Calculated properties

Crystal & Case & Functional & Remark & Initial-state chemical shift of the O 1s binding energy from its mean in the defect-free film [eV] & Initial-state ΔBE(O 1s) vs. the same atom without the defect [eV] \\
\hline
amorphous InGaZnO4 generated with a cooling rate of 270 K/ps & O atom (bonded to 1 In and 2 Ga; 3.53 Å from the defect) at interstitial H (charge +1; as a hydroxyl; nearest metals Ga at 2.3 Å, In at 2.5 Å, Ga at 2.5 Å, Zn at 2.6 Å and Ga at 2.7 Å) & r2SCAN & not checked against measurements; a learned potential made the glass; without the cell's charged background, about 0.2 eV higher per unit of positive charge; with the core hole its sign may differ & 0.08 & 0.16 \\
amorphous In-Ga-Zn-O (In:Ga:Zn = 4:2:3) & O atom (bonded to 3 In and 1 Zn; 2.14 Å from the defect) at interstitial H (charge -1; as a hydroxyl; nearest metals Zn at 2.3 Å, Zn at 2.3 Å, Zn at 2.5 Å, In at 2.7 Å and In at 3.1 Å) & r2SCAN & not checked against measurements; a learned potential made the glass; it may ionize in a larger cell; metals trap two of the electrons, and in HSE06 such forms are almost never as stable as charge +1; without the cell's charged background, about 0.2 eV higher per unit of positive charge; with the core hole its sign may differ & -0.38 & -0.17 \\